r²SCAN+U predicts that Ca2NiRhO6 in C2/m (remark: has imaginary modes; without LO-TO splitting) has a highest Γ-point phonon frequency of 679 cm⁻¹.